First-principles data

Within r²SCAN, Ag1 Bi3 Na2 S6 (C2/m, no. 12) is found to have a directional harmonic mean hole mass ⟨1/mh*⟩⁻¹ of 0.514 m₀.

N4 Si2 Sn1 (Imma, no. 74) was studied in PBEsol, where its directional harmonic mean hole mass ⟨1/mh*⟩⁻¹ equals 0.631 m₀.

Within PBEsol, Hf1 O6 Sn2 Zr1 (P4/mmm, no. 123) (remark: doubtful) is found to have a directional harmonic mean hole mass ⟨1/mh*⟩⁻¹ of 0.394 m₀.

SiO2 (C2) (-1.5% biaxial strain in the (001) plane) was studied in PBE (remark: doubtful), where its directional harmonic mean hole mass ⟨1/mh*⟩⁻¹ equals 4.707 m₀.

Within LDA, Bi2 S3 Sb2 Te3 (Cm, no. 8) is found to have a directional harmonic mean hole mass ⟨1/mh*⟩⁻¹ of 0.153 m₀.

Within PBE, Al2TaNbO8 (I-4) is found to have a directional harmonic mean hole mass ⟨1/mh*⟩⁻¹ of 0.999 m₀.

Within r²SCAN, a freestanding sheet of Hf1 S1 Se1 (uniaxial strain of +0.8% parallel to the shortest primitive vector) is found to have a directional harmonic mean hole mass ⟨1/mh*⟩⁻¹ of 0.217 m₀.

Within PBEsol, Ge1 Hf1 N8 Si4 (Pm, no. 6) is found to have a directional harmonic mean hole mass ⟨1/mh*⟩⁻¹ of 1.246 m₀.

Within LDA, Cd1 S2 Te2 Zn3 (P-4m2, no. 115) (-1.6% isotropic strain within the (001) plane) (remark: doubtful) is found to have a directional harmonic mean hole mass ⟨1/mh*⟩⁻¹ of 0.222 m₀.

Within LDA, a freestanding sheet of Bi1 Ge1 In1 Te4 (biaxial strain ε∥ = -0.5%) (remark: doubtful: the k-points may have missed a band edge, or a crossing of bands) is found to have a directional harmonic mean hole mass ⟨1/mh*⟩⁻¹ of 0.282 m₀.

Ge8SSe4Te3 (Pm) (+1.5% uniaxial strain along [010]) was studied in LDA, where its directional harmonic mean hole mass ⟨1/mh*⟩⁻¹ equals 0.357 m₀.

Within LDA, Ca1 P2 Zn2 (P-3m1, no. 164) is found to have a directional harmonic mean hole mass ⟨1/mh*⟩⁻¹ of 0.206 m₀.

Within mBJ, O6 Pb2 Sn1 Zr1 (P4mm, no. 99) is found to have a directional harmonic mean hole mass ⟨1/mh*⟩⁻¹ of 0.989 m₀.

O1 S1 Zr1 (F-43m, no. 216) was studied in SCAN, where its directional harmonic mean hole mass ⟨1/mh*⟩⁻¹ equals 0.551 m₀.

O6 S1 Sr3 (Cmcm, no. 63) (P = 2 GPa) was studied in rSCAN (remark: doubtful), where its directional harmonic mean hole mass ⟨1/mh*⟩⁻¹ equals 1.524 m₀.

Within PBEsol, Ga2 Mg4 O7 (P63/mmc, no. 194) is found to have a directional harmonic mean hole mass ⟨1/mh*⟩⁻¹ of 2.530 m₀.

Al2 O6 Te1 (P42/mnm, no. 136) was studied in PBE, where its directional harmonic mean hole mass ⟨1/mh*⟩⁻¹ equals 1.306 m₀.

Cd1 Pb1 S1 Se1 (R3m, no. 160) was studied in PBE+rVV10L, where its directional harmonic mean hole mass ⟨1/mh*⟩⁻¹ equals 0.776 m₀.

Within r²SCAN, Ge1 Si1 (P3m1, no. 156) (+1% isotropic strain within the (10-10) plane) is found to have a directional harmonic mean hole mass ⟨1/mh*⟩⁻¹ of 0.134 m₀, a strain energy of 2.548 meV/atom and a mean in-plane stress σ∥ (positive = tensile) of 1.879 GPa.

Within LDA, Ge2 N4 Si1 (Imma, no. 74) (sheared by +5.4% between the [001] and [100] axes) (remark: doubtful) is found to have a directional harmonic mean hole mass ⟨1/mh*⟩⁻¹ of 0.831 m₀.

F6 Lu1 Sc1 (P2/m, no. 10) was studied in PBEsol (remark: doubtful), where its directional harmonic mean hole mass ⟨1/mh*⟩⁻¹ equals 2.246 m₀.

Within PBE, a freestanding sheet of Sb4 Se3 Te3 (remark: doubtful: the gap is so narrow that the bands may be inverted) is found to have a directional harmonic mean hole mass ⟨1/mh*⟩⁻¹ of 0.444 m₀.

Ba4 Cu2 O3 Se3 (Cm, no. 8) was studied in r²SCAN+D4, where its directional harmonic mean hole mass ⟨1/mh*⟩⁻¹ equals 0.313 m₀.

Ga2AlAsSb2 (Imm2) was studied in r²SCAN, where its directional harmonic mean hole mass ⟨1/mh*⟩⁻¹ equals 0.107 m₀.